[r2SCAN+D3(BJ)-ATM] Mg₃Nb₆O₁₁ (P3̄m1, No. 164), lithium substituting for magnesium (LiMg) (4-fold site), site fraction 1/9: substitution energy = 1.1 eV